[LDA] NiMnSSe (Pmc21), uniaxial [100] strain of -1%: volume per atom = 16.5 Å3/atom
[GGA-PBEsol] La3ScIn4 (I4mm): density of states at the Fermi level = 1.043 states/eV per atom
[GGA-PBE] InGa2AlO6 (Cm), -1.6% biaxial strain in the (001) plane: computed lowest direct bandgap = 2.646 eV
[GGA-PBEsol] RbGaH4 (I-4m2), +3% shear strain between [001] and [110]: hole effective mass mh* harmonically averaged over directions = 0.926 m_0, elastic strain energy = 0.043 meV per atom, shearing stress (τ) = 0.039 GPa
[r²SCAN+rVV10] Ga6In2TeSe7 (P3m1): average electron effective mass = 0.12 m_0
[GFN1-xTB (tight binding)] NbMoSe4 (P-6m2), +0.75% biaxial strain in the (0001) plane (remark: doubtful: it relaxed to a cell whose proportions differ from the given one's by over 8%): computed energy band gap = 0.00 eV
[r²SCAN] MoWS4, sheet: computed lowest direct bandgap = 1.820 eV
[GGA-PBE] ReMoN2O2 (Pc), at 6 GPa: unit cell dimension a = 4.970 Å, length of lattice vector b = 4.752 Å, cell length c = 5.209 Å, calculated density = 9.527 g cm⁻³, average nearest-neighbor distance = 2.008 Å, shortest bond length from Mo to its first coordination sphere = 2.012 Å
[GGA-PBE] Ga2SSeTe, isolated sheet, fixed Sb2SSeTe cell: average DOS within approximately ±0.2 eV of the Fermi level = 0.454 states/eV per atom
[r²SCAN+rVV10] tin tungsten oxide (SnWO5) (Pmn21): computed lowest direct bandgap = 1.466 eV
[GLLB-SC] ZnCd3Te2Se2 (Cmm2), uniaxial [010] strain of +1.5%: hole effective mass mh* harmonically averaged over directions = 0.228 m_0
[HSE] strontium zinc fluoride (SrZnF4) (P4/mmm): computed lowest direct bandgap = 6.535 eV